* zinc-blende AlAs (F-43m), +2.25% biaxial strain in the (001) plane: DFT-PBEsol mass density 3.615 g/cm3, nearest-neighbor distance averaged over all atoms 2.478 Å, minimum distance from Al to its nearest neighbors 2.478 Å, longest Al bond length in the first coordination shell 2.478 Å, lattice strain perpendicular to the (001) planes -2.345 %; vs observed: unstrained AlAs (F-43m): density = 3.73 g/cm³ (300 K)
* PbGeBr₆ (No. 149): PBE+D3(BJ) mass density 4.536 g/cm3, nearest-neighbor distance averaged over all atoms 2.584 Å, lattice parameter along the a axis 7.084 Å, unit-cell edge length c 6.397 Å, average nearest-neighbor distance at the 2-coordinate Br site 2.770 Å